First-principles data

LiHCO3 (P-1) (temperature: 300) was studied in HSE06+D3, where its lattice thermal conductivity along c at 300 K by the Boltzmann equation in HSE06 equals 2.81 W/(m K).